Calculated properties

With HSE06-D3(BJ)//r2SCAN+rVV10, we obtain for the reaction N-H* + HfCp(OMe)3 → N-Hf(C5H5)(OMe)2* + MeOH (HfCp(OMe)3 = (cyclopentadienyl)trimethoxohafnium) at a full inhibitor layer of acetic acid (bound by AcOH + NH2* → C2H3O2* + NH3; 4.3 per nm²) on NH$_2$/NH-terminated amorphous Si$_3$N$_4$ (4.3 NH$_2$/nm², 4.3 NH/nm²) (1.16 nm² supercell) (remark: not checked against measurements; its edge-sharing tetrahedra may be unusually reactive; one patch of a glass that a learned potential made; the slab has a lower form) a transition-state energy (relative to the separated reactants) of 0.72 eV, an activation barrier (from the adsorbed state) of 1.44 eV, a shift of the transition-state energy by the inhibitor (inhibited less uninhibited surface, each at its best site) of 1.36 eV, a reaction energy (from the separated reactants to the adsorbed products) of 0.66 eV and a reaction energy (from the separated reactants to the separated products) of 0.61 eV. With optB88-vdW//r2SCAN+rVV10, we obtain for the reaction [C2H3O2]* + Mo(NtBu)2(NMe2)2 → NMe2* + [C2H3O2]Mo(NtBu)2(NMe2) (Mo(NtBu)2(NMe2)2 = bis(tert-butylimido)bis(dimethylamido)molybdenum) at a full inhibitor layer of acetic acid (bound by AcOH + OH* → C2H3O2* + H2O; 3.4 per nm²) on a-SiO$_2$ slab with 4.1 surface OH per nm² (1.45 nm² supercell) (remark: not checked against measurements; from a constrained structure, not a true saddle; one patch of a glass that a learned potential made; the slab has a lower form) a transition-state energy (relative to the separated reactants) of 0.06 eV and an activation barrier (from the adsorbed state) of 1.24 eV. With r2SCAN+rVV10, we obtain for the reaction O-[C5H13O2Si]* + MoO2Cl2 → O-MoOCl2(O[C5H13O2Si])* at a full inhibitor layer of trimethoxy(propyl)silane (bound by Si(nPr)(OMe)3 + H* → SiC5H13O2* + CH4O; 1.6 per nm²) on a-Ta$_2$O$_5$ slab with 4.7 surface OH per nm² (1.27 nm² supercell) (remark: not checked against measurements; one patch of a glass that a learned potential made; the slab has a lower form) a transition-state energy (relative to the separated reactants) of 0.45 eV, an activation barrier (from the adsorbed state) of 1.43 eV and a reaction energy (from the separated reactants to the adsorbed products) of -0.73 eV. With rev-vdW-DF2//r2SCAN+rVV10, we obtain for the reaction Hf(NMe2)4 → HfC8H24N4(H)* (in which the surface's O-H bond parts, with what it took from the surface in brackets; Hf(NMe2)4 = tetrakis(dimethylamido)hafnium) at a full inhibitor layer of bis(dimethylamino)dimethylsilane (bound by SiMe2(NMe2)2 + H* → SiC4H12N* + C2H7N; 1.7 per nm²) on a-HfO$_2$ slab with 6.7 surface OH per nm² (1.19 nm² supercell) (remark: not checked against measurements; one patch of a glass that a learned potential made) a transition-state energy (relative to the separated reactants) of -0.06 eV, an activation barrier (from the adsorbed state) of 0.69 eV and a shift of the transition-state energy by the inhibitor (inhibited less uninhibited surface, each at its best site) of 1.81 eV. Calculations on the reaction [C6H6N]* + Mo(cht)(CO)3 → [C6H6N]Mo(cht)(CO)2* + CO (Mo(cht)(CO)3 = tricarbonyl(cycloheptatriene)molybdenum) at a full inhibitor layer of aniline (bound by aniline + OH* → C6H6N* + H2O; 4.5 per nm²) on a-Al$_2$O$_3$ slab with 7.2 surface OH per nm² (1.11 nm² supercell) with optB88-vdW//r2SCAN+rVV10 (remark: not checked against measurements; from a constrained structure, not a true saddle; one patch of a glass that a learned potential made; the slab has a lower form) yield a transition-state energy (relative to the separated reactants) of 5.09 eV and an activation barrier (from the adsorbed state) of 5.83 eV. Calculations on the reaction Si-C + H2 → Si-H + H-C of one molecule with one Si-C bond in organosilicate glass (SiCOH) with 25% of its bridges as Si-CH$_2$-Si (Si$_{32}$C$_{16}$O$_{48}$H$_{32}$ model) (one bond chosen as representative, 1.87 Å long, coordination 1 O + 3 C at the attacked Si and 2 H + 2 Si at the leaving C, angles to the bond at that C 109°, 110°, 116°) with r2SCAN+rVV10 (remark: barely checked against measurements; the glass is a bond-switching model; other bonds change too; probably about 0.2 eV too low, to judge by coupled cluster on molecules) yield a transition-state energy (relative to the free gas and the empty glass) of 3.05 eV and an activation barrier (from the molecule's lowest state beside the bond) of 3.14 eV. Calculations on the reaction MoCl5 → MoCl4* + Cl* at a full inhibitor layer of acetic acid (bound by AcOH → C2H3O2* + ½ H2; 5.6 per nm²) on pristine TiN(100) (1.78 nm² supercell) with optB88-vdW//r2SCAN+rVV10 (remark: not checked against measurements; from a constrained structure, not a true saddle) yield a transition-state energy (relative to the separated reactants) of 0.63 eV and a shift of the transition-state energy by the inhibitor (inhibited less uninhibited surface, each at its best site) of 5.69 eV. With rev-vdW-DF2//r2SCAN+rVV10, we obtain for the reaction Ru(EtCp)(dmpd) → C14H19Ru* + H* (by C-H scission; Ru(EtCp)(dmpd) = (2,4-dimethylpentadienyl)(ethylcyclopentadienyl)ruthenium) at a full inhibitor layer of acetic acid (bound by AcOH → C2H3O2* + ½ H2; 7.6 per nm²), less one molecule per cell, on clean (0001) surface of ruthenium (1.57 nm² supercell) (remark: not checked against measurements) a transition-state energy (relative to the separated reactants) of 1.41 eV, an activation barrier (from the adsorbed state) of 1.87 eV and a shift of the transition-state energy by the inhibitor (inhibited less uninhibited surface, each at its best site) of 2.57 eV. With r2SCAN+rVV10, we obtain for the reaction Hf(NMe2)4 → C8H23HfN4* + H* (by C-H scission; Hf(NMe2)4 = tetrakis(dimethylamido)hafnium) at a full inhibitor layer of (dimethylamino)trimethylsilane (bound by SiMe3(NMe2) → SiC5H14N* + ½ H2; 2.0 per nm²) on bare Mo(110) (1.54 nm² cell) (remark: not checked against measurements; an unconfirmed saddle; the inhibitors move aside, over an unknown barrier) a transition-state energy (relative to the separated reactants) of 0.44 eV, an activation barrier (from the adsorbed state) of 1.07 eV and a shift of the transition-state energy by the inhibitor (inhibited less uninhibited surface, each at its best site) of 3.68 eV. Calculations on the reaction HfCl4 → HfCl3* + Cl* at a full inhibitor layer of (dimethylamino)trimethylsilane (bound by SiMe3(NMe2) → SiC5H14N* + ½ H2; 1.8 per nm²) on clean (111) surface of platinum (1.67 nm² supercell) with r2SCAN+rVV10 (remark: not checked against measurements; the inhibitors move aside, over an unknown barrier; the top may be a constrained point on the way into the layer) yield a transition-state energy (relative to the separated reactants) of -0.14 eV and a shift of the transition-state energy by the inhibitor (inhibited less uninhibited surface, each at its best site) of 1.54 eV. Calculations on the reaction Si-O + NH3 → Si-NH2 + H-O of one molecule with one Si-O bond in Si$_{30}$C$_{10}$O$_{55}$H$_{30}$ model of organosilicate glass (SiCOH) with a methyl-to-silicon ratio of 1:3 (scission of a representative 1.6 Å bond, with 4 O around the attacked silicon and 2 Si subtending 153° at the leaving oxygen) with r2SCAN on r2SCAN+rVV10 geometries (remark: barely checked against measurements; the glass is a bond-switching model; probably about 0.2 eV too low, to judge by coupled cluster on molecules) yield a transition-state energy (relative to the free gas and the empty glass) of 2.01 eV and an activation barrier (from the molecule's lowest state beside the bond) of 0.56 eV. With r2SCAN+rVV10, we obtain for the reaction [C2H5O]* + Ru(tmm)(CO)3 → [C2H5O]Ru(tmm)(CO)2* + CO (Ru(tmm)(CO)3 = tricarbonyl(trimethylenemethane)ruthenium) at a full inhibitor layer of ethanol (bound by EtOH → C2H5O* + ½ H2; 6.7 per nm²), less one molecule per cell, on clean (110) surface of tungsten (1.48 nm² supercell) (remark: not checked against measurements; from a constrained structure, not a true saddle; the reference layer relaxed to a lower form) a transition-state energy (relative to the separated reactants) of 3.88 eV and an activation barrier (from the adsorbed state) of 4.30 eV. Calculations on the reaction Mo(MeCp)(CO)2(NO) → O* + C8H7MoNO2* (Mo(MeCp)(CO)2(NO) = dicarbonyl(methylcyclopentadienyl)(nitrosyl)molybdenum) on bare C54-TiSi2(001) (1.57 nm² cell) with rev-vdW-DF2//r2SCAN+rVV10 (remark: r2SCAN+rVV10 missed its lab check on barriers; other bonds change too; the slab has a lower form) yield a transition-state energy (relative to the separated reactants) of -4.08 eV. Calculations on the reaction Si-N + CH3OH → Si-OCH3 + H-N of one molecule with one Si-N bond in amorphous hydrogenated silicon carbonitride (a-SiCN:H) containing 39 at.% hydrogen (Si$_{36}$N$_{22}$C$_{28}$H$_{54}$ model) (cleavage of one 1.75 Å bond selected for a low-lying TS, attacked Si coordinated to 1 H and 3 N, departing N to 3 Si at 113° and 122° relative to the cleaved bond) with rev-vdW-DF2 on r2SCAN+rVV10 geometries (remark: barely checked against measurements; the glass is a bond-switching model; probably about 0.2 eV too low, to judge by coupled cluster on molecules; the highest of 2 saddles) yield a transition-state energy (relative to the free gas and the empty glass) of 0.34 eV and an activation barrier (from the molecule's lowest state beside the bond) of 0.92 eV. With r2SCAN+rVV10, we obtain for the reaction O-[C4H12NSi]* + Hf(NMe2)4 → O-Hf(NMe2)3* + [C4H12NSi]NMe2 (Hf(NMe2)4 = tetrakis(dimethylamido)hafnium) at a full inhibitor layer of bis(dimethylamino)dimethylsilane (bound by SiMe2(NMe2)2 + H* → SiC4H12N* + C2H7N; 1.4 per nm²), less one molecule per cell, on Cu$_2$O(100) with 5.6 bridging OH/nm² (model of native copper oxide) (1.43 nm² supercell) (remark: not checked against measurements) a transition-state energy (relative to the separated reactants) of 0.24 eV, an activation barrier (from the adsorbed state) of 1.80 eV, a reaction energy (from the separated reactants to the adsorbed products) of -0.26 eV and a reaction energy (from the separated reactants to the separated products) of -0.53 eV.